- LiYNpS4 (Imma): r²SCAN+rVV10 Y 4d electron count per atom (filled states) 1.7, Np 6d electron count per atom (filled states) 2.3, Np 5f electron count per atom (filled states) 3.9, neptunium 5f band centre (filled states only, valence band top at zero) -0.69 eV, S 3p electron count per atom (filled states) 4.7, sulfur 3p band centre (filled states only, valence band top at zero) -2.00 eV
- Zr<sub>10</sub>Si<sub>3</sub>Sb<sub>3</sub> (P-62m, No. 189): r2SCAN Zr 4d electron count per atom (filled states) 3.2, barycentre of the filled part of the Zr 4d band referenced to the Fermi energy -2.11 eV, Si 3p electron count per atom (filled states) 3.1, barycentre of the filled part of the Si 3p band referenced to the Fermi energy -2.93 eV, Sb 5s electron count per atom (filled states) 1.4, barycentre of the filled part of the Sb 5s band referenced to the Fermi energy -10.72 eV
- CeGa2H2 (P6/mmm): r2SCAN Ga 4p electron count per atom (filled states) 2.1, barycentre of the filled part of the Ga 4p band referenced to the Fermi energy -3.72 eV, H 1s electron count per atom (filled states) 1.0, barycentre of the filled part of the H 1s band referenced to the Fermi energy -4.80 eV
- YScPd4Sn2 (R-3m): r2SCAN Y 4d electron count per atom (filled states) 2.0, barycentre of the filled part of the Y 4d band referenced to the Fermi energy -2.79 eV, Sc 3d electron count per atom (filled states) 1.7, barycentre of the filled part of the Sc 3d band referenced to the Fermi energy -2.65 eV, Pd 4d electron count per atom (filled states) 9.3, barycentre of the filled part of the Pd 4d band referenced to the Fermi energy -3.36 eV